SiGe (F-43m) with Mn on 1.56% of the Ge sites (3.7×10²⁰ cm⁻³), ordered alloy, periodic array of neutral dopants, at the undoped r2SCAN lattice, no spin-orbit coupling
functional: TASK on r²SCAN geometries
remark: not checked against measurements; its carriers are neither clearly free nor bound; the valence band edge is ill-defined
mean energy of the majority-spin Mn d level in the valence band above the valence band edge: -0.11 eV
bottom of the majority-spin Mn d level in the valence band (above the valence band edge): -0.11 eV
upper edge of the Mn d states within the valence band in the majority-spin channel, referred to the VBM: -0.10 eV
filling of the majority-spin Mn d level in the valence band: 97 %
share on Mn of the majority-spin Mn d level in the valence band: 26 %